Calculated properties

compound	symmetry	theory	computed band gap [eV]
TiSnO4	I41/amd	LDA	2.94